Computed values

DD-PBE0 on HSE06 geometries gives C_B-C_N in h-boron nitride (at the measured lattice, charge -1, spin 1/2, about C2v symmetry, nucleus: B with 3 N at 1.42 to 1.45 Å, 4.35 Å from the atom with the most spin, mean of 2 alike) an a_iso(¹¹B) of 1.19 MHz, an A_dip(¹¹B) (A∥ = A_iso + 2A_dip) of 1.13 MHz, a ¹¹B quadrupolar coupling constant C_Q of 3.63 MHz and a Voronoi spin population of the atom of 0.017 electrons.